Simulation summary

1. orthorhombic CdHg2SSe2 [Cmc2_1, No. 36]: PET-OMat-S (machine-learned potential) bulk modulus 45 GPa
2. PdP2O6 [Pmna]: WC (remark: doubtful: it includes the strain energy of another functional's geometry) formation energy -1.69 eV per atom